First-principles data

Q: What does r2SCAN meta-GGA give for a F–F defect pair (F_O–F_i) in m-HfO2 (charge state 0, at the O site coordinated by 3 Hf at 2.04–2.14 Å) (remark: such values missed their lab check, which had only other elements; the frozen core may make Hf's shifts 10 to 20% too large)?
A: The initial-state Hf 4f binding-energy shift from the perfect crystal (one atom 1.9 Å from the defect's centre) is 0.41 eV, the initial-state Hf 4f binding-energy shift from the perfect crystal (one atom 2.1 Å from the defect's centre) is 0.59 eV, the initial-state Hf 4f binding-energy shift from the perfect crystal (one atom 2.6 Å from the defect's centre) is 0.24 eV, the initial-state Hf 4f binding-energy shift from the perfect crystal (one atom 3.3 Å from the defect's centre) is 0.08 eV and the initial-state Hf 4f binding-energy shift from the perfect crystal (one atom 4.8 Å from the defect's centre) is 0.17 eV.

Task: estimate the CCSD(T)//ωB97X-D3(BJ) result for the gas-phase dissociative electron attachment e⁻ + Sb(iPr)Cl2 → Sb(iPr)Cl⁻ + Cl (remark: not checked against measurements).
Answer: thermochemical threshold energy at 0 K 1.96 eV

Q: What does PBE0-D3(BJ)//ωB97X-D3(BJ) give for the gas-phase dissociative electron attachment e⁻ + ZnEt(tBu) → ZnEt⁻ + tBu (remark: not checked against measurements)?
A: The thermochemical threshold energy at 0 K is 1.59 eV.

Task: estimate the HSE06 hybrid DFT result for the oxygen vacancy with added hydrogen and fluorine near the interface between amorphous SiO2 and amorphous InGaZnO4 (model 2) (z = 3.2 Å into amorphous InGaZnO4, with z = 0 at interface 1) (remark: one site in one model; shallow levels aren't counted).
Answer: stable charge across the gap of amorphous InGaZnO4 2 e

Q: What does r2SCAN meta-GGA give for a Si vacancy defect in beta-Si3N4 (charge-state-specific ground-state geometry) (remark: not checked against measurements)?
A: The relaxation volume (charge -1, Fermi level at the valence band top) is -1.3 Å³ and the relaxation volume (charge -1, Fermi level at the conduction band bottom) is -3.6 Å³.

Q: What does B3LYP-D4/C-PCM with no outer waters give for [TiF6]²⁻ dissolved in water (octahedral, S = 0)?
A: The bond length from Ti to F is 1.884 Å.

Task: estimate the r2SCAN meta-GGA result for an O atom (bonded to 2 In and 1 Ga; 2.77 Å from the defect) at interstitial H (charge -1; as a hydroxyl; nearest metals In at 2.6 Å, In at 2.7 Å, Ga at 2.8 Å, In at 2.8 Å and In at 3.0 Å) in amorphous InGaO_x (In/Ga = 1/1) (remark: not checked against measurements; a learned potential made the glass; the structure isn't a minimum in HSE06; metals trap two of the electrons, and in HSE06 such forms are almost never as stable as charge +1; includes a lasting rearrangement of the glass; without the cell's charged background, about 0.2 eV higher per unit of positive charge; with the core hole its sign may differ).
Answer: initial-state O 1s binding-energy shift (relative to its element's mean in the defect-free film) -0.10 eV and initial-state O 1s binding-energy shift (relative to the same atom without the defect) 0.04 eV

Q: What does r²SCAN with semicore states give for an O atom (bonded to 4 In at 2.08 to 2.21 Å) in amorphous form of In2O3 (pristine, quenched model 3) (remark: such values missed their lab check; a learned potential made the glass)?
A: The quadrupole coupling C_Q of ¹⁷O is -1.62 MHz.

Q: What does r2SCAN meta-GGA give for Si replacing W in WO3 (P2_1/c, no. 14) (remark: this charge state isn't settled)?
A: The local moment on the Si atom (charge +1, in its PAW sphere) is -0.01 μB.

Q: What does RPBE//rev-vdW-DF2 give for the CH3CCHC adsorbate on the Al/Ir-terminated IrAl(110) facet (remark: the same calculation in rev-vdW-DF2 missed its lab check)?
A: The formation energy (against CH4(g) and H2(g)) is 5.77 eV.

Q: What does r²SCAN on HSE06 geometries give for an oxygen divacancy (Vac_O–Vac_O) in quartz (SiO2) (P3_221, no. 154) (charge -1, spin 1/2, about C2 symmetry, nucleus: Si with 2 O at 1.68 Å and 2 Si at 2.53 Å, with the most spin)?
A: The net spin on the atom (in its Voronoi cell) is 0.329 electrons.

Task: estimate the rev-vdW-DF2 on r²SCAN+rVV10 geometries result for the reaction Si-H + HF → Si-F + H2 of one molecule with one Si-H bond in amorphous SiN:H containing 20 at.% hydrogen (modeled as Si44N62H26) (one site selected as typical, initial bond length 1.49 Å, attacked Si linked to 1 H and 3 N, leaving-group H to 1 Si) (remark: barely checked against measurements; the glass is a bond-switching model; probably about 0.2 eV too low, to judge by coupled cluster on molecules).
Answer: transition-state energy (relative to the free gas and the empty glass) 1.32 eV and activation barrier (from the molecule's lowest state beside the bond) 1.82 eV

Task: estimate the RPBE on r²SCAN geometries result for dissolved Ru in ZrB2 (P6/mmm, no. 191) (rich limits from the elemental reference phases or the onset of spontaneous vacancy formation, neglecting secondary compound phases) (remark: not checked against measurements; may not be converged with the cell's size; this route is in doubt).
Answer: equilibrium activation energy of diffusion as an interstitial, from its most stable site (Zr-rich) 6.84 eV and equilibrium activation energy of diffusion as an interstitial, from its most stable site (B-rich) 9.61 eV

Q: What does ωB97M-V//ωB97X-D3(BJ) give for gaseous CH3OC(O)CCH2 (remark: not checked against measurements)?
A: The adiabatic ionization energy (the cation is rearranged) is 8.04 eV.

Q: What does r2SCAN meta-GGA give for an O atom (bonded to 1 In, 1 Ga and 1 Zn; 2.50 Å from the defect) at an O vacancy holding one H (charge -1; as H on metal; the missing O was bonded to 2 In and 2 Ga; nearest metals In at 1.5 Å, Zn at 1.7 Å, In at 2.3 Å, Ga at 2.8 Å and Ga at 3.7 Å) in amorphous In-Ga-Zn oxide (In:Ga:Zn = 4:2:3) (remark: not checked against measurements; a learned potential made the glass; metals trap two of the electrons, and in HSE06 such forms are almost never as stable as charge +1; without the cell's charged background, about 0.2 eV higher per unit of positive charge; with the core hole its sign may differ)?
A: The initial-state O 1s binding-energy shift (relative to its element's mean in the defect-free film) is -0.05 eV and the initial-state O 1s binding-energy shift (relative to the same atom without the defect) is 0.37 eV.

Q: What does r²SCAN+rVV10 on rev-vdW-DF2 geometries give for an ordered monolayer of the thiol C8H18S (R-SH → RS* + ½ H2, R = octyl) on bare Pt(111) substrate (remark: this kind of calculation missed its lab check)?
A: The packing density with the lowest energy per molecule (out of 3.75, 4.28 and 5) is 3.75 molecules/nm².

Task: estimate the DFT (PBEsol) result for Ga in place of Ag at a Σ5 symmetric tilt grain boundary in FCC Ag (boundary plane (310), tilt axis [001]) (areal density of 1 Ga per 0.27 nm² of interface, extension normal to the interface at 0 K, in-plane cell vectors frozen, 40-site bicrystal, minimum width 4.1 Å, interfaces 13 Å apart, strain relative to the Ga-free bicrystal length, tensile stress positive) (remark: not fully relaxed).
Answer: normal stress (at 15% strain) 7.1 GPa

Task: estimate the HSE06 on r²SCAN geometries result for Be on Ga's site at the As core of the 30° Shockley partial in GaAs (F-43m, no. 216) (Burgers vector 1/6⟨112⟩, line along ⟨110⟩, glide plane (111), core structure: glide set, with its core atoms paired along the line, one defect per 16.0 Å of line) (remark: the same calculation in r2SCAN missed its lab check in Si; includes the potential of a charged line, which depends on the cell).
Answer: binding energy to the dislocation (positive if they attract, charge -1) 0.25 eV

Q: What does DFT (PBEsol) give for ZrO2, polar orthorhombic phase (Pca21) (film orientation (001), biaxial strain 0%, switching mode uniform, path via tetragonal) (remark: not checked against measurements)?
A: The switching barrier is 43.7 meV per formula unit and the spontaneous polarization (half the charge switched along c) is 54.5 μC/cm².

Task: estimate the one-shot HSE06 on r²SCAN+rVV10 orbitals and geometries result for a t-Hf0.5Zr0.5O2 (110) slab in vacuum (P42/nmc, 8 cation layers) (2 H2O adsorbed on each side of the slab per 26 Å² cell, Hf and Zr on alternating planes, indexed to a 3.6 × 3.6 × 5.2 Å bulk cell) (remark: not checked against measurements; it may have no barrier to the lower form; sensitive to the arrangement of H; only metastable; the k-mesh can miss a band edge).
Answer: electron affinity (from the bulk band edge, mean of both faces) 0.70 eV

Q: What does r2SCAN meta-GGA give for an O atom (bonded to 1 In and 3 Zn; 3.01 Å from the defect) at an O vacancy (charge +2; the missing O was bonded to 3 In and 1 Zn; nearest metals Zn at 2.1 Å, In at 2.4 Å, In at 2.6 Å, In at 2.7 Å and Zn at 2.8 Å) in amorphous InZnO_x (In/Zn = 1/1) (remark: such values missed their lab check; a learned potential made the glass)?
A: The quadrupole coupling C_Q of ¹⁷O is 4.03 MHz and the field-gradient asymmetry η is 0.21.

Q: What does HSE06 on r²SCAN geometries give for an In atom (bonded to 5 O and 1 H; to 6 O without the defect; 2.19 Å from the defect) at an O vacancy holding one H (charge -1; as H on metal; the missing O was bonded to 2 In and 1 Ga; nearest metals Ga at 1.8 Å, In at 2.2 Å, In at 2.5 Å, Ga at 3.2 Å and In at 3.5 Å) in underdense amorphous InGaZnO4 of density 5.24 g/cm³ (remark: such values missed their lab check, which had only other elements; a learned potential made the glass; metals trap two of the electrons, and in HSE06 such forms are almost never as stable as charge +1; includes a lasting rearrangement of the glass)?
A: The quadrupole coupling C_Q of ¹¹⁵In is -173 MHz.

Q: What does ωB97M-V/SMD//B3LYP-D4 give for aqueous-phase scission of the indium–nitrogen bond in In(OH)F(H2O)-NHIn(OH)2(H2O) (a molecular model for InN) by the HF2⁻ ion (3 additional explicit water molecules, 1 M etchant, pathway in which the metal first binds the incoming group) (remark: this method missed its lab check; the metal has fewer neighbors than in many solids, so may react far more easily than its film; the metal may hold too few waters; ωB97M-V's barriers on metals are below measured ones; forms with a further bridge, which can be much lower, were left out)?
A: The gas-phase electronic part of the Gibbs energy barrier at 25 °C is 82.4 kJ/mol, the continuum solvation part of the Gibbs energy barrier at 25 °C is -8.7 kJ/mol, the zero-point part of the Gibbs energy barrier at 25 °C is -3.1 kJ/mol, the thermal enthalpy part of the Gibbs energy barrier at 25 °C is -1.0 kJ/mol and the entropic (-TΔS) part of the Gibbs energy barrier at 25 °C is 1.7 kJ/mol.

Task: estimate the PBE0-D3(BJ) result for the gas-phase reaction NbEt5 → NbHEt4 + C2H4 (remark: not checked against measurements).
Answer: reaction enthalpy at 298 K 111.0 kJ/mol and reaction entropy at 298 K and 1 bar 171 J/(mol K)

Task: estimate the r2SCAN meta-GGA result for a recoiling Al atom in Al2O3 (corundum structure, bonded to 6 O, 190-atom cell at 0 K, kicked along [1 -0.1 -0.9 0.02], 42° from pointing at a bonded neighbour, on a line that passes 0.5 Å from the Al atom 2.8 Å ahead, one trajectory after a recoil of 88.7 eV) (remark: not checked against measurements).
Answer: potential energy over the perfect crystal's (at the trajectory's highest frame) 60.99 eV

Q: What does DFT-LDA give for a bilayer of α-In2Se3 (fourfold side up) on α-In2Se3 (fourfold side down) in AbBcA AbCcA stacking (sites lettered from the bottom, anions in capitals) (remark: not checked against measurements)?
A: The energy relative to AbBcA BcAaB stacking is 112.29 meV per unit cell and the interlayer spacing between the facing atomic planes is 3.716 Å.

Q: What does LDA on rescaled PBEsol geometries give for the step along [3-31] on the (110) surface of WSi2 (C11b structure, unreconstructed, one layer high, from the vicinal (4 3 -3) surface with terraces 7.9 Å wide) (remark: such dipoles came out smaller than the few measured ones)?
A: The step dipole moment per period (positive if it lowers the work function) is 0.058 D.

Q: What does B2GP-PLYP-D3(BJ)//ωB97X-D3(BJ) give for the gas-phase dissociative electron attachment e⁻ + RhCp(C4H6) → Rh(C4H6)⁻ + Cp (ligand: butadiene) (remark: not checked against measurements; a ground state's spin is unsure)?
A: The thermochemical threshold energy at 0 K is 4.01 eV.

Task: estimate the HSE06 (partly with r²SCAN force constants) + T-matrix result for B at an interstitial site in Si (net charge +1 e) (remark: not checked against measurements; from a small supercell, whose images affect the defect strongly).
Answer: resonant phonon-scattering frequency 7.5 THz

Q: What does r²SCAN+rVV10 give for the reaction Pt(MeCp)Me3 → C9H15Pt* + H* (dissociative adsorption) on adsorbate-free Ir(111) (slab model with a 1.02 nm² lateral cell)?
A: The H-C distance at the transition state (a bond that the reaction breaks) is 1.36 Å and the lower bound on the transition state's imaginary frequency is 620 cm-1.

Task: estimate the HSE06 hybrid DFT result for an O vacancy with extra NH, near the a-Al2O3/a-InGaZnO4 interface (z = 0.6 Å into amorphous Al2O3, with z = 0 at interface 1) (remark: one site in one model; the passivant doesn't stay bonded at the defect).
Answer: net spin moment (charge state +2) 0.00 μB

Q: What does HSE06 ΔSCF on r²SCAN geometries give for the metal atom (of those within 4 Å) whose 1s level changes most at interstitial H (charge +1) in amorphous InGaZnO_x (In/Ga/Zn molar ratio 1/3/2) (remark: not checked against measurements; a learned potential made the glass; without the cell's charged background, about 0.2 eV higher per unit of positive charge)?
A: The core-level Ga 2p binding-energy shift (relative to its element's mean in the defect-free film, mean over 8 sites where that is Ga) is 0.39 eV, the core-level Ga 2p binding-energy shift (relative to its element's mean in the defect-free film, lowest of 8 sites where that is Ga) is -0.02 eV, the core-level Ga 2p binding-energy shift (relative to its element's mean in the defect-free film, highest of 8 sites where that is Ga) is 0.77 eV, the core-level Zn 2p binding-energy shift (relative to its element's mean in the defect-free film, mean over 10 sites where that is Zn) is 0.44 eV, the core-level Zn 2p binding-energy shift (relative to its element's mean in the defect-free film, lowest of 10 sites where that is Zn) is -0.04 eV and the core-level Zn 2p binding-energy shift (relative to its element's mean in the defect-free film, highest of 10 sites where that is Zn) is 0.93 eV.